Simulation summary

Task: estimate the PBEsol ΔSCF on r2SCAN+rVV10 geometries result for a C atom (in C8H19MoN2O; bonded to 3 H and C; one of 6 alike) of the adsorbed product of the step O-Mo(NtBu)2(NMe2)* + H2O → O-Mo(NtBu)2(OH)* + HNMe2 (earlier: Mo(NtBu)2(NMe2)2 binds at O-H and loses NMe2 as HNMe2) on α-cristobalite SiO2(101) with 4.9 single silanols per nm² (coverage 0.61 per nm²) (remark: its lab check passed, but had no case like this; the product may have lower forms).
Answer: C 1s XPS binding energy referred to the vacuum level of the surface before adsorption and calibrated to a single measured peak 290.11 eV

Q: What does r2SCAN ΔSCF on r2SCAN+rVV10 geometries give for a C atom (bonded to H, C and S, and to O of the surface) of intact adsorbed thiophene on O(2×2)/Ru(0001) surface with hcp-site O at 1/4 ML coverage (surface concentration Γ = 0.99 nm⁻²) (remark: its lab check passed, but had no case like this; partly dissociated, with a bond stretched by over 18%; a bond of the surface opens)?
A: The C 1s core-electron binding energy (CEBE) from E_F on a scale anchored to one measured line is 285.70 eV.

Task: estimate the PBEsol ΔSCF on r2SCAN+rVV10 geometries result for a C atom (bonded to 3 H and In, and to Hf of the surface) of intact adsorbed InMe3 on bare monoclinic HfO2(-111) (coverage 0.76 per nm²) (remark: its lab check passed, but had no case like this).
Answer: C 1s XPS binding energy referred to the vacuum level of the surface before adsorption and calibrated to a single measured peak 288.68 eV

Task: estimate the RPBE ΔSCF on r2SCAN+rVV10 geometries result for a C atom (in C8H10O2Ru; bonded to 2 H, C and Ru; one of 2 alike) of the adsorbed product of the step Ru(dmbd)(CO)3 → Ru(dmbd)(CO)2* + CO* (dmbd = 2,3-dimethylbutadiene) on bare Al(111) (coverage 0.91 per nm²) (remark: its lab check passed, but had no case like this; the product may have lower forms).
Answer: C 1s core-electron binding energy (CEBE) from E_F on a scale anchored to one measured line 284.20 eV